DFT results

formula, space group, system, theory, remark, result
Mo₃WSe₄Te₄, "Imm2, No. 44", "neutral antisite molybdenum on the tellurium sublattice (next to 3 Mo), 24-atom cell", PBE, doubtful, net spin moment of the cell 0.224 μB; largest spin moment on one atom 0.129 μB
BaSnPCl, R3m, "sheet, 1 layer", rev-vdW-DF2, -, cleavage energy 0.3 J/m2
BiSb3, R3m, "(11-20) surface, 6.6 Å film", PBE+D3, -, electron affinity 4.1 eV
fluorite-type Al₂Pt, -, "neutral vacancy on the platinum sublattice, 24-atom cell", PBEsol, -, mean outward shift of the defect site's first shell of neighbours 0.022 Å; largest shift of a host atom 0.022 Å
BiSb₃S₆, "Cm, No. 8", -, LDA, doubtful: it includes the strain energy of another functional's geometry, energy of mixing from Sb2S3 and Bi2S3 in the C2/m structure 7.140 meV/atom
rock-salt NbC, "Fm-3m, No. 225", "neutral vacancy on the carbon sublattice, 54-atom cell, Nb-rich", PBEsol, -, defect formation energy -1.2 eV
Pd₄Sr₂As₂SbP, "P4mm, No. 99", -, r²SCAN, -, theoretical band gap 0.0 eV
RuBiO₃, "R3c, No. 161", -, PBE, -, volume 12 Å³/atom
Ga₂S₃, "Imm2, No. 44", "(100) facet, 9.1 Å film", SCAN, -, ionization energy 6.3 eV
Nb₂ScYO₈, "P2, No. 3", -, SevenNet-0 (machine-learned potential), -, volume 13 Å³/atom
In₆P₅As, "P1, No. 1", "selenium-for-phosphorus substitution (site 4 of 5), 1 in 10", PBE, doubtful, substitution energy -0.1 eV
CoNiSi4, C2/m, "(001) surface, 19.2 Å film", LDA, -, work function 5.3 eV